Simulation summary

sodium hafnium chloride Na2HfCl6 (space group P21/c) by r²SCAN+rVV10 → theoretical density 3.33 g/cc, energy relative to competing phases -38 meV atom⁻¹, cohesive energy 4.07 eV/atom
cobalt nickel boride Co11Ni12B6 (space group Fm-3m) by r²SCAN → theoretical density 8.49 g/cc, energy relative to competing phases 52 meV atom⁻¹, cohesive energy 5.13 eV/atom, density of states at the Fermi level 0.77 per eV per atom
Cs-Pt-Ga compound CsPt4Ga4 (space group I4/m) by r²SCAN+rVV10 → theoretical density 10.82 g/cc, cohesive energy 4.68 eV/atom, density of states at the Fermi level 0.366 per eV per atom
Li-Ca-Au compound LiCaAu (space group F-43m) by r²SCAN → theoretical density 5.21 g/cc, energy relative to competing phases 152 meV atom⁻¹, cohesive energy 2.84 eV/atom, density of states at the Fermi level 0.38 per eV per atom
ZrGa2 (space group Imma) by r²SCAN → theoretical density 7.33 g/cc, cohesive energy 4.43 eV/atom, density of states at the Fermi level 0.149 per eV per atom
AlCsSiO4 (space group P31c) by r²SCAN → theoretical density 3.69 g/cc, energy relative to competing phases 23 meV atom⁻¹, cohesive energy 5.90 eV/atom
barium yttrium indium telluride BaYInTe4 (space group Pnma) by r²SCAN+rVV10 → theoretical density 5.88 g/cc, energy relative to competing phases 49 meV atom⁻¹, cohesive energy 4.10 eV/atom
thulium copper silicide TmCuSi (space group P63/mmc) by r²SCAN → theoretical density 8.13 g/cc, energy relative to competing phases -56 meV atom⁻¹, density of states at the Fermi level 0.33 per eV per atom
sodium thorium arsenide Na2ThAs2 (space group P63/mmc) by r²SCAN → theoretical density 5.39 g/cc, energy relative to competing phases 120 meV atom⁻¹, cohesive energy 3.70 eV/atom
calcium zirconium titanium oxide Ca2ZrTiO6 (space group R3) by r²SCAN → theoretical density 4.26 g/cc, cohesive energy 6.65 eV/atom
KScCu2Sn2 (space group R-3m) by r²SCAN → theoretical density 4.92 g/cc, energy relative to competing phases 115 meV atom⁻¹, cohesive energy 3.51 eV/atom, density of states at the Fermi level 0.45 per eV per atom
Zr-Pb compound Zr2Pb (space group I4/mmm) by r²SCAN → theoretical density 9.16 g/cc, energy relative to competing phases 23 meV atom⁻¹, cohesive energy 5.04 eV/atom, density of states at the Fermi level 0.77 per eV per atom
Sb2S3 (space group P-3m1) by PBE → theoretical density 4.07 g/cc, cohesive energy 3.13 eV/atom; vs observed: Sb2S3 (Pnma): density 4.64 g/cm³ (288 to 298 K), cohesive energy 3.12 eV per atom (heats of formation)
MgTa2O6 (space group P42/mnm) by r²SCAN → theoretical density 7.81 g/cc, cohesive energy 6.99 eV/atom
GaTi2VO8 (space group Cmcm) by r²SCAN+rVV10 → theoretical density 4.66 g/cc, energy relative to competing phases 30 meV atom⁻¹, cohesive energy 6.23 eV/atom
Li2Cs7Si2O8 (space group P-1) by PBE → theoretical density 2.82 g/cc, cohesive energy 4.17 eV/atom, density of states at the Fermi level 0.11 per eV per atom
ReO3-type UO3 by r²SCAN → theoretical density 6.69 g/cc, energy relative to competing phases 15 meV atom⁻¹, cohesive energy 6.72 eV/atom; vs observed: density 6.67 g/cm³ (δ, X-ray)
TiLi2TeO6 (space group P-31c) by r²SCAN → theoretical density 4.31 g/cc, energy relative to competing phases 45 meV atom⁻¹, cohesive energy 4.86 eV/atom
PtBe5 (space group F-43m) by r²SCAN+rVV10 → theoretical density 7.56 g/cc, energy relative to competing phases -148 meV atom⁻¹, cohesive energy 4.73 eV/atom
Ba3SrAl8 (space group P4/mmm) by r²SCAN → theoretical density 3.40 g/cc, cohesive energy 3.29 eV/atom, density of states at the Fermi level 0.35 per eV per atom
cesium lithium yttrium oxide CsLiY2O4 (space group P63mc) by r²SCAN → theoretical density 4.99 g/cc, cohesive energy 5.71 eV/atom
calcium nickel oxide CaNiO3 (space group R-3) by r²SCAN+U → theoretical density 4.36 g/cc
copper aluminum tin telluride CuAlSnTe4 (space group I-4) by r²SCAN+rVV10 → theoretical density 5.51 g/cc, energy relative to competing phases 9 meV atom⁻¹, cohesive energy 3.35 eV/atom
potassium thallium indium chloride KTl2InCl4 (space group Imm2) by r²SCAN+rVV10 → theoretical density 5.35 g/cc, cohesive energy 3.10 eV/atom